Computed values

## Hf2TiNbN4 (I-4m2, no. 119), (100) surface plane, 11.0 Å thick
MACE-MPA-0 (machine-learned potential) results
surface energy: 1.27 J/m2

## Hf3Fe2In (P4/mmm, no. 123), (101) surface plane, 11.7 Å thick
PET-OMat-S (machine-learned potential) results
surface energy: 1.78 J/m2

## Ba3IrO7 (P4/mbm, no. 127), (100) surface plane, 11.6 Å thick
DFT-LDA results
remark: doubtful: it includes the strain energy of another functional's geometry
surface energy: 0.66 J/m2

## Pd6Cu2Ge (P-62m, no. 189), (10-10) surface plane, 6.3 Å thick
HSE results
remark: doubtful: it includes the strain energy of another functional's geometry
surface energy: 1.32 J/m2